First-principles data

a-InGaZnO4 (low density, 4.75 g/cc), Zn atom (neighbours O at 1.91, 1.98, 1.99 and 2.06 Å; nearest metal Ga at 2.85 Å; 4.54 Å from the defect) at an O vacancy (charge +1; the missing O was bonded to 3 In and 1 Ga; nearest metals In at 2.3 Å, Ga at 2.3 Å, In at 2.4 Å, In at 2.5 Å and In at 3.6 Å) / LAK on r²SCAN geometries (remark: not checked against measurements; a learned potential made the glass; the isotropic part lacks core polarization; this form is never the stable one in HSE06) / zinc-67 isotropic hyperfine constant: 6.4 MHz / smallest-magnitude ⁶⁷Zn A-tensor principal component: 5.6 MHz / ⁶⁷Zn hyperfine coupling Ayy (intermediate-magnitude principal value): 5.9 MHz / ⁶⁷Zn hyperfine principal value (largest in magnitude): 7.8 MHz
amorphous Ga-Zn oxide (Ga:Zn = 1:5), Zn atom (neighbours O at 1.99, 2.01, 2.02 and 2.02 Å; H at 1.83 Å; nearest metal Ga at 2.94 Å; 1.83 Å from the defect) at interstitial H (charge 0; as H on metal; nearest metals Zn at 1.7 Å, Zn at 1.8 Å, Zn at 3.0 Å, Zn at 3.1 Å and Zn at 3.3 Å) / HSE06 on r²SCAN geometries (remark: a learned potential made the glass; the isotropic part lacks core polarization; this form is never the stable one in HSE06) / zinc-67 isotropic hyperfine constant: -48.9 MHz / smallest-magnitude ⁶⁷Zn A-tensor principal component: -37.2 MHz / ⁶⁷Zn hyperfine coupling Ayy (intermediate-magnitude principal value): -48.8 MHz / ⁶⁷Zn hyperfine principal value (largest in magnitude): -60.8 MHz